Calculated properties

[r2SCAN0] IrSi7O16 [C2, #5] (remark: the magnetic order is undecided): largest atomic magnetic moment = 1.33 Bohr magnetons, saturation magnetisation μ_0M_s = 0.10 T, energy gain of the FM state over the most stable alternative spin configuration = 0.0 meV per magnetic atom
[DFT-r2SCAN] HgS2O7 [P21/c, #14]: ΔH_f = -1.2 eV atom⁻¹
[r2SCAN+rVV10] Sm3RuGa3 [C2/m, #12]: V/N = 23 Å³/atom
[DFT-r2SCAN] Y16CuSe15S16 [P1, #1]: mass per unit volume = 4.58 g/cm^3, ΔE vs. competing phases = 8 meV atom⁻¹, cohesive energy per atom = 5.18 eV atom⁻¹, D(E_F) = 0.01 per eV per atom
[DFT-r2SCAN] Zr3NiGa3 [C2/m, #12], (113)-oriented surface, nonmagnetic calculation: surface formation energy = 1.8 J m⁻²
[r2SCAN+rVV10] YGa [Cmcm, #63], nonmagnetic calculation: theoretical bandgap = 0.0 eV
[r2SCAN+rVV10] Bi14PdBr16 [P-1, #2]: ΔH_f = -0.6 eV atom⁻¹
[vdW-DF-cx] Hf3Se5 [P31m, #157]: ΔH_f = -1.0 eV atom⁻¹
[fully quasi-harmonic phonons in HSE06 (with r2SCAN's k-mesh correction)] Sc2TeSe2 [Immm, #71]: HSE06 fully quasi-harmonic mean linear CTE at room temperature = 11.0 ppm/K
[DFT-PBEsol] Sc6O [P-31m, #162], (0001)-oriented surface: surface formation energy = 1.4 J m⁻²
[DFT-r2SCAN] Nd2RhGe3 [Pmm2, #25]: bulk modulus B_0 = 91 GPa
[r2SCAN, from the Fermi surface] Co2Ni6Cu3 [R-3m]: average plasma frequency ω_p = 6.42 eV
[r2SCAN+rVV10] K3Ca2Cl7 [I4/mmm, #139], (100)-oriented surface: surface formation energy = 0.2 J m⁻²
[DFT-r2SCAN] Ca2PtN2 [Immm, #71], (013)-oriented surface: electron work function = 2.2 eV
[RPBE] BaMg11Ag [C2/m, #12], (001)-oriented surface (remark: on the Mg side of (001), next to Mg): dissociative adsorption barrier of gas-phase N2 (RPBE) = 0.52 eV
[HSEsol] Ag16Al16Te7Se24S [C2, #5]: V/N = 25 Å³/atom